Simulation summary

Task: estimate the DFT (PBE) result for nickel in Im-3m, #229 (remark: doubtful: the cell is unstable against strain in DFT).
Answer: elastic constant C11 133.1 GPa, elastic constant C12 212.2 GPa and elastic constant C44 148.1 GPa